Simulation summary

Formula  Symmetry  System  Theory  Remark  Result
amorphous SiO2 with 4.1 OH per nm²  -  RuO4 adsorbed on a full inhibitor layer of (dimethylamino)trimethylsilane (bound by SiMe3(NMe2) + H* → SiC3H9* + C2H7N; 2.8 per nm²), less one molecule per cell,, 1.45 nm² cell  r²SCAN+rVV10  one patch of a glass that a learned potential made; the slab has a lower form  shortest oxygen–hydrogen distance, from the molecule to an inhibitor 2.54 angstrom; Δz of the precursor's Ru from the undisturbed layer's top heavy atom, positive above it -0.6 angstrom; Bader net charge of the adsorbate -0.04 e
4H-silicon carbide  P6_3mc, #186  iron in an interstitial position, 4H polytype, charge +1, spin 3/2, about C3v symmetry, nucleus: Si with 4 C at 1.86 to 1.94 Å and 1 Fe at 2.48 Å, 2.48 Å from the atom with the most spin, mean of 3 alike  hybrid DFT (HSE06)  the isotropic part lacks core polarization  ²⁹Si Fermi contact term -4.72 MHz; ²⁹Si anisotropic hyperfine parameter b (with A∥ = a + 2b) 0.71 MHz
the 180° domain wall on (10-10) in wurtzite ZnO  -  the zigzag inversion boundary IDB*, at +3% biaxial strain across the polar axis  r²SCAN+rVV10  not checked against measurements; small changes of the gap are unreliable  calculated electronic band gap (of a single domain, on the supercell's k-mesh) 1.24 eV; calculated electronic band gap (with the walls, on the supercell's k-mesh) 1.23 eV; VBM shift relative to a single domain 0.02 eV; CBM relative to the single-domain CBM 0.01 eV
AlSb  F-43m  Zr on Al's site  r²SCAN+rVV10 with HSE06 band edges  spin-orbit coupling matters here, and is left out; less sure for a partly filled d or f shell; this method missed its lab check  ε(1+/0) − Ev 0.94 eV; Ec − ε(1+/0) 0.81 eV; ε(0/1-) − Ev 1.30 eV; Ec − ε(0/1-) 0.45 eV
WO(OH)Cl2(a) + H(a) → WOCl2(a) + H2O(a) on tetragonal WSi2(112) (Si-terminated)  -  -  harmonic transition-state theory on RPBE//rev-vdW-DF2  the surface itself rearranges; the saddle is only one stage's, and another may be higher; DFT didn't follow the whole path  log10(kf/s⁻¹) at 200 °C, per site at unit coverages -3.3; log10(kf/s⁻¹) at 300 °C, per site at unit coverages 0.0; log10(kf/s⁻¹) at 400 °C, per site at unit coverages 2.4
reaction Ru(dmbd)(CO)3* → Ru(CO)3* + dmbd* on Ru(0001) precovered with 1.3 dmbd per nm²  -  1.59 nm² cell, dmbd: 2,3-dimethylbutadiene  rev-vdW-DF2  this method missed its lab check on clean surfaces' barriers; a lower path may have been missed; only an estimate, as no saddle converged  ETS relative to the gas-phase reactant -2.37 eV
wet-etch step in which liquid water breaks the Si-H bond of the silicon model cluster Si(SiH3)2F-H  -  neat H₂O, associative path, 3 added explicit H₂O  ωB97M-V/C-PCM//B3LYP-D4  this method missed its lab check; in ωB97M-V/SMD it lies below a neighboring minimum, so is no barrier from that side  Gibbs free energy of the first transition state (Si-O bond formation and 2 H transfers) relative to the separated reactants at 25 °C 73.5 kJ mol⁻¹
second intermediate in the aqueous cleavage of the Ga-O bond of [Ga(OH)3-OSi(OH)3]⁻ (a cluster model of a silicate of Ga) by HF2⁻  -  3 further explicit waters, etchant at 1 mol/L, a path on which the metal first binds the new group; at this point: with the bond whole and a new group other than water on the metal  ωB97M-V/SMD//B3LYP-D4  continuum solvation is poor at so high a charge  Wiberg bond index of the Ga–O bond to the leaving group 0.52; central Ga atomic charge (IAO) 1.31 e; IAO charge on the leaving O -1.02 e
gaseous GeHF2  -  name: difluorogermyl radical  binary-encounter-Bethe (BEB) theory on Hartree-Fock orbitals with an ωB97M-V threshold  not checked against measurements  total EI cross section (12 eV) 0.133 Å²; total EI cross section (15 eV) 0.349 Å²; total EI cross section (20 eV) 1.03 Å²; total EI cross section (30 eV) 2.65 Å²; total EI cross section (50 eV) 4.21 Å²; total EI cross section (70 eV) 4.79 Å²
alpha-Al2O3  R-3c  interstitial O next to interstitial O, charge -2  DFT (r2SCAN)  -  Bader effective charge of an individual O atom at a distance of 2.8 Å from the defect center -1.66 e; Bader effective charge of an individual O atom at a distance of 2.9 Å from the defect center -0.86 e; Bader effective charge of an individual Al atom at a distance of 3.1 Å from the defect center 2.51 e; Bader effective charge of an individual O atom at a distance of 3.1 Å from the defect center -1.67 e; Bader effective charge of an individual Al atom at a distance of 3.2 Å from the defect center 2.51 e; Bader effective charge of an individual O atom at a distance of 3.2 Å from the defect center -1.65 e
tetragonal CuAl2 (copper dialuminide)  I4/mcm, #140  substitutional-interstitial Ti-F pair (Ti on the Al site), θ phase structure, 96-site supercell, 1.90 Å apart, sharing no host neighbours, F beside 1 Al  DFT (r2SCAN)  -  relaxation volume change ΔV_rel on pairing 3.0 Å³; greatest distance moved by a host atom 0.62 angstrom; shortest titanium-copper distance 2.55 angstrom; Ti off-site displacement 0.33 angstrom; shortest fluorine-aluminum distance 1.75 angstrom
the bcc W(110) / Mo-terminated A15 Mo3Si(001) junction  -  listed from the bottom up, matched at 20:6 surface cells, strained by up to 1.7%, each crystal's close-packed rows turned from the last one's by 10°  DFT (r2SCAN)  this method missed its lab check; an idealized interface; a lower structure may exist  work of adhesion between the lower W and the upper Mo3Si 5.11 J/m^2
bare non-crystalline InGaZnO4  -  Si atom (in H8NSi3; bonded to 2 H and N, and to O of the surface) of reacted trisilylamine (split into H8NSi3 (on O and Zn) and H (on Ga)), adsorption density 0.86 nm⁻²  r²SCAN ΔSCF on r²SCAN+rVV10 geometries  its lab check passed, but had no case like this; one small patch, and a learned potential made the glass; other products may be lower  Si 2p3/2 core ionization energy (relative to the vacuum level of the surface with no adsorbate, calibrated using one experimental peak) 107.67 eV
Ni_i in amorphous Ni50Zr50  -  geometry-optimized from the largest cavities, site average  PBEsol on r²SCAN geometries  the same calculation in r2SCAN missed its lab check; a learned potential made the glass; some hops end in hardly any well; single hops understate the barrier to diffusion  migration barrier of the lowest-energy single hop, relative to its starting site 0.72 eV
O dangling bond (back-bonded to two Hf atoms) with added H near the amorphous HfO2/monolayer WS2 interface  -  depth in a-HfO2 = 1.2 Å, relative to interface 1  r²SCAN+rVV10  one site in one model; a lower structure may be missing; not checked against measurements  binding energy (positive if bound) relative to interstitial H 5.6 Å into the amorphous HfO2 (Fermi level at the VBM of monolayer WS2) 0.62 eV; binding energy (positive if bound) relative to interstitial H 5.6 Å into the amorphous HfO2 (Fermi level at mid-gap of monolayer WS2) 0.62 eV; binding energy (positive if bound) relative to interstitial H 5.6 Å into the amorphous HfO2 (Fermi level at the CBM of monolayer WS2) 0.62 eV
MIM structure with a monoclinic HfO2(010) dielectric and TiN(001) electrodes  -  O atom (bonded to 1 Hf at 1.94 Å, 1 Ti at 2.00 Å and 1 Y at 2.10 Å; bonded to the added Y; 1.9 Å into the monoclinic HfO2(010) from the electrode's outer plane) at Y on Hf's site (2.8 Å into the monoclinic HfO2(010) from the electrode's outer plane) in a stack  PBEsol ΔSCF on r²SCAN geometries  atoms' shifts narrowly missed their lab check; one small model of the interface; the stack has a lower, rebuilt form; the oxide's binding energies are probably too high  O 1s BE (vs. EF, calibrated to one measured line) 530.49 eV
gas-phase reaction Te(iBu)Cl → TeCl + iBu  -  -  r²SCAN-D4//PBE0-D3(BJ)  spin-orbit coupling is treated only roughly  ΔH_diss(298 K) of the bond 198.4 kJ mol⁻¹
surface reaction NH3_ads + I_ads → NH2_ads + HI_ads on Si-terminated NbSi2(10-12)  -  -  harmonic transition-state theory on r²SCAN+rVV10//rev-vdW-DF2  the same calculation in rev-vdW-DF2 missed its lab check on barriers  log10(kf/s⁻¹) at 200 °C, per site at unit coverages -0.2; log10(kf/s⁻¹) at 300 °C, per site at unit coverages 2.0; log10(kf/s⁻¹) at 400 °C, per site at unit coverages 3.6; log10 kb (s⁻¹ per site, unit coverages) at 300 °C 9.5
gas-phase reaction PH2(NEt2) → PH3 + EtN=CHMe  -  -  transition-state theory on CCSD(T)//PBE0-D3(BJ)  not checked against measurements  log10 of the high-pressure-limit unimolecular rate constant k∞ in s⁻¹ at 200 °C -22.2; log10 of the high-pressure-limit unimolecular rate constant k∞ in s⁻¹ at 300 °C -16.0; log10 of the high-pressure-limit unimolecular rate constant k∞ in s⁻¹ at 400 °C -11.6
individual Pd atom on a free-standing 1H-MoS2 membrane with a defect cut from its upper face by removing one Mo and three S atoms bonded to it  -  -  rev-vdW-DF2 on r²SCAN+rVV10 geometries  the same calculation in r2SCAN+rVV10 missed its lab check  depth of the deepest binding site below the free-atom energy (positive if bound) 4.63 eV; ETS − E_free atom for penetration through the sheet -3.98 eV; energy of the lowest-energy site referenced to the adatom on the pristine sheet -2.28 eV; transition-state energy of through-layer migration, adatom on the pristine layer as reference -1.63 eV
dissociative attachment process e + AlFCl2 → Cl⁻ + AlFCl in the gas phase  -  -  B2GP-PLYP-D3(BJ)//ωB97X-D3(BJ)  not checked against measurements  thermochemical onset at 0 K 1.39 eV
MoSi2  I4/mmm  Zn on Si's site  DFT (r2SCAN)  not checked against measurements  formation energy relative to the most stable Zn site in the extreme Mo-rich limit, where a native defect has zero formation energy 0.00 eV; formation energy relative to the most stable Zn site in the extreme Si-rich limit, where a native defect has zero formation energy 2.03 eV; E_f − E_f,min for Zn sites at mid-range chemical potentials 0.00 eV
neutral H atom interacting with a neutral Mn atom in vacuum  -  lowest-energy electronic state found  scalar-relativistic r²SCAN  -  highest occupied orbital eigenvalue εH at 0.25 Å -4.67 eV; highest occupied orbital eigenvalue εH at 0.3 Å -4.67 eV; highest occupied orbital eigenvalue εH at 0.35 Å -4.70 eV; highest occupied orbital eigenvalue εH at 0.4 Å -4.73 eV; highest occupied orbital eigenvalue εH at 0.45 Å -4.76 eV; highest occupied orbital eigenvalue εH at 0.5 Å -4.79 eV
amorphous HfO2 surface with a starting OH density of 6.7 nm⁻², of which 6.7 nm⁻² has been replaced by fluorine  -  reaction OH(surface) + 1/2 F2(g) → F(surface) + 1/2 O2(g) + 1/2 H2(g), 1.20 nm² supercell  HSE06//r²SCAN+rVV10  not checked against measurements; a rebuilt layer, which a real surface needn't reach; one patch of a glass that a learned potential made  average reaction energy from zero to this coverage -0.70 eV